Calculated properties

Formula	Symmetry	Functional	Width of the hyperbolic frequency range [eV]	Average interband contribution to Im(ε) in the 800–2500 nm range
LuPt2Si2	P4/nmm	r2SCAN meta-GGA	0.00	19
Ni2Rh5Y2Zn	P4/mbm	r2SCAN meta-GGA	0.00	63
TaTiW3	Cm	r2SCAN meta-GGA	0.00	52
Au4KNa6	P-6m2	r2SCAN meta-GGA	0.00	21
Ga7In2Sn	Cmmm	r2SCAN meta-GGA	0.00	92
Al4NbPt5	Pmmm	r2SCAN meta-GGA	0.00	35
AuNbTa	P2_1/m	r2SCAN meta-GGA	0.00	57
EuGe2	Cmmm	r2SCAN meta-GGA	0.00	46